Formula; Space group; Case; Theory; Average DOS within approximately ±0.2 eV of the Fermi level [states/eV per atom]; Average Fermi velocity [10⁵ m/s]
Hf₂CN; #123; +3% biaxial strain parallel to (100); WC; 0.241; 8.504